At the r²SCAN, from the optical spectrum level, InTlSr (#186) shows an intraband plasma frequency of 2.01 eV.
At the r²SCAN, from the optical spectrum level, AlBeThC2 (#156) (wavelength: 633, thickness: 10) shows an intraband plasma frequency of 4.20 eV.
According to r²SCAN, from the optical spectrum, PtMg (#123) (wavelength: 633, thickness: 10) has an intraband plasma frequency of 7.27 eV.
At the r²SCAN+rVV10, from the optical spectrum level, Pt2SbTe (P-6m2) shows an intraband plasma frequency of 6.20 eV.
At the r²SCAN, from the optical spectrum level, AlPtSc (#62) shows an intraband plasma frequency of 3.71 eV.
At the PBEsol, from the optical spectrum level, TlAuRb2 (#225) (wavelength: 633, thickness: 10) shows an intraband plasma frequency of 4.45 eV.
According to r²SCAN, from the optical spectrum, NiAs-type titanium monoarsenide has an intraband plasma frequency of 3.50 eV.
At the PBE, from the optical spectrum level, GaPtBa (#62) (wavelength: 633, thickness: 10) shows an intraband plasma frequency of 2.99 eV.
According to r²SCAN, from the optical spectrum, Rb3Cl2 (#166) (wavelength: 532, thickness: 10) has an intraband plasma frequency of 1.93 eV.
According to r²SCAN+rVV10, from the optical spectrum, Ta7O15 (#119) has an intraband plasma frequency of 4.19 eV.
At the r²SCAN+rVV10, from the optical spectrum level, Bi4Na5 (#139) shows an intraband plasma frequency of 6.76 eV.
At the PBEsol, from the optical spectrum level, Sc2Cd6SnC (R3m) (wavelength: 532, thickness: 10) shows an intraband plasma frequency of 4.31 eV.
According to PBEsol, from the optical spectrum, PtIrZr (#62) (wavelength: 450, thickness: 10) has an intraband plasma frequency of 3.40 eV.
According to r²SCAN, from the optical spectrum, YPd2Al (Fm-3m) has an intraband plasma frequency of 5.83 eV.
According to r²SCAN, from the optical spectrum, LiMgIn (Pnma) has an intraband plasma frequency of 4.12 eV.
According to r²SCAN+rVV10, from the optical spectrum, Ta2Se (#129) has an intraband plasma frequency of 2.88 eV.